| Compound | Symmetry | System | Method | Remark | Shortest Sn–X distance (X in the first shell) [Å] | Distance from Sn to its farthest first-shell neighbor [Å] |
|---|---|---|---|---|---|---|
| Ti2SnPtS8 | P2/m | - | r2SCAN+D3(BJ) | - | 2.512 | 2.567 |
| Sn6Ge7Pb3 | Pm | - | r2SCAN | - | 2.616 | 2.862 |
| Pd8Sn2Bi | C2/m | - | r2SCAN | - | 2.666 | 2.760 |
| Ag2PbSnO4 | P-6m2 | - | r2SCAN | doubtful | 1.946 | 1.946 |
| Sn2Sb2Te3S2 | Cm | - | r2SCAN | - | 2.714 | 3.298 |
| Pb3SnSe3Te | Amm2 | -3% biaxial strain in the (001) plane | r2SCAN | doubtful: two programs disagree under PBEsol | 2.981 | 3.149 |
| tin monosulfide (SnS) | P21/m | - | r2SCAN+rVV10 | - | 2.625 | 3.219 |
| SnMoSe4 | Cm | - | r2SCAN+rVV10 | - | 2.749 | 2.897 |
| Y4CoNi3Sn2 | Cm | - | r2SCAN | - | 2.746 | 2.779 |
| Au3AgSn3 | Cm | - | r2SCAN | - | 2.719 | 3.217 |
| SnZnO2 | P21/m | - | r2SCAN+D3(BJ) | - | 2.111 | 2.279 |